DFT results

amorphous In-Ga-Zn oxide (In:Ga:Zn = 1:1:2), Zn atom (bonded to 4 O; 2.10 Å from the defect) at an O vacancy (charge +2; the missing O was bonded to 1 Ga and 2 Zn; nearest metals Zn at 1.9 Å, Zn at 2.1 Å, Ga at 2.6 Å, Ga at 3.1 Å and Zn at 3.2 Å)
functional: HSE06 on r2SCAN geometries
remark: such values missed their lab check; a learned potential made the glass
⁶⁷Zn NQCC (C_Q): -22.2 MHz

amorphous InGaZnO_x (In/Ga/Zn molar ratio 2/1/1), Zn atom (bonded to 4 O; 3.94 Å from the defect) at an O vacancy holding two H (charge 0; as two H on metals; the missing O was bonded to 4 In; nearest metals In at 1.9 Å, In at 2.4 Å, In at 2.6 Å, In at 3.5 Å and In at 3.6 Å)
functional: r2SCAN
remark: such values missed their lab check; a learned potential made the glass; includes a lasting rearrangement of the glass
⁶⁷Zn NQCC (C_Q): 19.3 MHz
EFG asymmetry parameter η: 0.69

amorphous InGaZnO4 (cooled at 270 K/ps), Zn atom (bonded to 4 O at 1.92 to 1.97 Å), defect-free, quenched sample 2
functional: LAK on r2SCAN geometries
remark: such values missed their lab check; a learned potential made the glass; the sign means little, as η is near 1
⁶⁷Zn NQCC (C_Q): 14.8 MHz

amorphous InGaZnO_x (In/Ga/Zn molar ratio 1/1/4), Zn atom (bonded to 4 O; 2.55 Å from the defect) at an O vacancy holding one H (charge +1; as H on metal; the missing O was bonded to 4 Zn; nearest metals Zn at 2.1 Å, Zn at 2.3 Å, Zn at 2.4 Å, Zn at 2.6 Å and Zn at 3.3 Å)
functional: r2SCAN
remark: such values missed their lab check; a learned potential made the glass; includes a lasting rearrangement of the glass
⁶⁷Zn NQCC (C_Q): 19.7 MHz
EFG asymmetry parameter η: 0.14

amorphous In-Zn oxide (In:Zn = 1:3), Zn atom (bonded to 4 O; 2.66 Å from the defect) at interstitial H (charge +1; as a hydroxyl; nearest metals Zn at 2.3 Å, Zn at 2.4 Å, Zn at 2.5 Å, Zn at 2.6 Å and Zn at 2.7 Å)
functional: r2SCAN
remark: such values missed their lab check; a learned potential made the glass
⁶⁷Zn NQCC (C_Q): 20.4 MHz
EFG asymmetry parameter η: 0.30

amorphous InGaZnO_x (In/Ga/Zn molar ratio 5/1/6), Zn atom (bonded to 4 O; to 5 O without the defect; 3.75 Å from the defect) at interstitial H (charge -1; as a hydroxyl; nearest metals Zn at 2.4 Å, In at 2.6 Å, In at 2.8 Å, In at 2.9 Å and In at 3.1 Å)
functional: LAK on r2SCAN geometries
remark: such values missed their lab check; a learned potential made the glass; metals trap two of the electrons, and in HSE06 such forms are almost never as stable as charge +1; includes a lasting rearrangement of the glass
⁶⁷Zn NQCC (C_Q): 23.1 MHz

amorphous Ga-Zn mixed oxide with a molar Ga-to-Zn ratio of 1:2, Zn atom (bonded to 5 O; 2.57 Å from the defect) at interstitial H (charge -1; as a hydroxyl; nearest metals Ga at 2.4 Å, Zn at 2.5 Å, Zn at 2.5 Å, Zn at 2.6 Å and Zn at 3.0 Å)
functional: r2SCAN
remark: such values missed their lab check; a learned potential made the glass; it may ionize in a larger cell; metals trap two of the electrons, and in HSE06 such forms are almost never as stable as charge +1
⁶⁷Zn NQCC (C_Q): 23.7 MHz
EFG asymmetry parameter η: 0.24

amorphous InGaZnO_x (In/Ga/Zn molar ratio 3/1/1), Zn atom (bonded to 5 O; to 4 O without the defect; 3.63 Å from the defect) at an O vacancy (charge 0; the missing O was bonded to 3 In and 1 Ga; nearest metals Ga at 1.6 Å, In at 1.8 Å, In at 2.4 Å, In at 2.7 Å and In at 3.4 Å)
functional: LAK on r2SCAN geometries
remark: such values missed their lab check; a learned potential made the glass
⁶⁷Zn NQCC (C_Q): 26.2 MHz

amorphous Ga-Zn mixed oxide with a molar Ga-to-Zn ratio of 1:5, Zn atom (bonded to 3 O and 1 H; to 4 O without the defect; 1.74 Å from the defect) at an O vacancy holding one H (charge +1; as H on metal; the missing O was bonded to 2 Ga and 1 Zn; nearest metals Ga at 1.7 Å, Zn at 1.8 Å, Ga at 3.0 Å, Zn at 3.5 Å and Zn at 3.5 Å)
functional: HSE06 on r2SCAN geometries
remark: such values missed their lab check; a learned potential made the glass; includes a lasting rearrangement of the glass
⁶⁷Zn NQCC (C_Q): 23.4 MHz

amorphous InGaZnO_x (In/Ga/Zn molar ratio 3/1/2), Zn atom (bonded to 4 O at 1.99 to 2.06 Å), sample 5, generated by quenching, no defect introduced
functional: r2SCAN with semicore states
remark: such values missed their lab check; a learned potential made the glass; the sign means little, as η is near 1
⁶⁷Zn NQCC (C_Q): 17.5 MHz

amorphous InGaZnO_x (In/Ga/Zn molar ratio 1/3/2), Zn atom (bonded to 5 O at 2.02 to 2.22 Å), sample 7, generated by quenching, no defect introduced
functional: r2SCAN with semicore states
remark: such values missed their lab check; a learned potential made the glass
⁶⁷Zn NQCC (C_Q): 10.2 MHz

amorphous In-Ga-Zn oxide (In:Ga:Zn = 4:2:3), Zn atom (bonded to 4 O and 1 H; to 4 O without the defect; 2.01 Å from the defect) at interstitial H (charge -1; as H on metal; nearest metals Zn at 1.6 Å, Zn at 2.0 Å, Ga at 2.5 Å, In at 3.2 Å and In at 3.2 Å)
functional: r2SCAN
remark: such values missed their lab check; a learned potential made the glass; usually not the lowest form at this charge
⁶⁷Zn NQCC (C_Q): 11.6 MHz
EFG asymmetry parameter η: 0.28